First-principles data

r2SCAN-D4//ωB97X-D3(BJ) predicts that the gas-phase dissociative ionization e⁻ + Ru(allyl)I(CO)2 → Ru(allyl)(CO)2⁺ + I + 2 e⁻ (remark: not checked against measurements) has a thermochemical threshold energy at 0 K of 9.58 eV.

ωB97M-V//ωB97X-D3(BJ) gives the gas-phase ion-pair formation e⁻ + SeH(OEt) → Se(OEt)⁺ + H⁻ + e⁻ (remark: not checked against measurements) a thermochemical threshold energy at 0 K of 10.72 eV.

B2GP-PLYP-D3(BJ)//ωB97X-D3(BJ) predicts that the gas-phase dissociative ionization e⁻ + SnH2Et → SnHEt⁺ + H + 2 e⁻ (remark: not checked against measurements) has a thermochemical threshold energy at 0 K of 9.76 eV.

PBE0-D3(BJ)//ωB97X-D3(BJ) predicts that the gas-phase ion-pair formation e⁻ + CuCl(PMe3) → Cu(PMe3)⁺ + Cl⁻ + e⁻ (remark: not checked against measurements) has a thermochemical threshold energy at 0 K of 6.68 eV.

PBE0-D3(BJ)//ωB97X-D3(BJ) predicts that the gas-phase dissociative ionization e⁻ + SiMe3(OMe) → SiMe3 + OCH3⁺ (rearranged) + 2 e⁻ (remark: not checked against measurements) has a thermochemical threshold energy at 0 K of 12.10 eV.

PBE0-D3(BJ)//ωB97X-D3(BJ) gives the gas-phase dissociative electron attachment e⁻ + WCl2Br2 → WClBr2 + Cl⁻ (remark: not checked against measurements) a thermochemical threshold energy at 0 K of 0.37 eV.

ωB97M-V//ωB97X-D3(BJ) gives the gas-phase dissociative ionization e⁻ + Ru(EtCp)(CO) → Ru(CO)⁺ + EtCp + 2 e⁻ (remark: not checked against measurements) a thermochemical threshold energy at 0 K of 10.98 eV.

B2GP-PLYP-D3(BJ)//ωB97X-D3(BJ) predicts that the gas-phase dissociative ionization e⁻ + MgCl(SMe) → Mg(SMe) + Cl⁺ + 2 e⁻ (remark: not checked against measurements) has a thermochemical threshold energy at 0 K of 17.58 eV.

CCSD(T)//ωB97X-D3(BJ) gives the reaction Rh(O)H(g) + e⁻ → RhH⁺(g) + O⁻(g) + e⁻ (remark: not checked against measurements; some of this molecule's thresholds have a large triples correction) a thermochemical threshold energy at 0 K of 10.82 eV.

ωB97M-V//ωB97X-D3(BJ) predicts that the SiCl₂⁻ + SiH₃ channel of dissociative attachment to Si(SiH₃)Cl₂ in the gas phase (remark: not checked against measurements) has a thermochemical threshold energy at 0 K of 0.33 eV.

PBE0-D3(BJ)//ωB97X-D3(BJ) predicts that the gas-phase dissociative ionization e⁻ + InMe2(NHMe) → InMe2 + NHMe⁺ (rearranged) + 2 e⁻ (remark: not checked against measurements) has a thermochemical threshold energy at 0 K of 8.88 eV.

B2GP-PLYP-D3(BJ)//ωB97X-D3(BJ) predicts that the reaction IrF₃Cl(g) + e⁻ → IrF₂Cl⁺(g) + F⁻(g) + e⁻ (remark: not checked against measurements; a ground state's spin is unsure) has a thermochemical threshold energy at 0 K of 10.39 eV.

ωB97M-V//ωB97X-D3(BJ) predicts that O atom elimination from WOBr₄ upon gas-phase electron capture to leave the WBr₄⁻ anion (remark: not checked against measurements; unsure, as CCSD(T) disagrees) has a thermochemical threshold energy at 0 K of 3.14 eV.

ωB97M-V//ωB97X-D3(BJ) gives the gas-phase dissociative ionization e⁻ + InMe2(Me-amd) → InMe2⁺ + Me-amd + 2 e⁻ (Me-amd: N,N'-dimethylacetamidinato) (remark: not checked against measurements) a thermochemical threshold energy at 0 K of 9.46 eV.

PBE0-D3(BJ)//ωB97X-D3(BJ) predicts that the gas-phase ion-pair formation e⁻ + MoSCl2 → MoSCl⁺ + Cl⁻ + e⁻ (remark: not checked against measurements) has a thermochemical threshold energy at 0 K of 8.87 eV.

B2GP-PLYP-D3(BJ)//ωB97X-D3(BJ) gives the gas-phase dissociative electron attachment e⁻ + Nb(NtBu)(NEt2) → Nb(NEt2)⁻ + NtBu (remark: not checked against measurements; a ground state's spin is unsure; spin-contaminated) a thermochemical threshold energy at 0 K of 5.02 eV.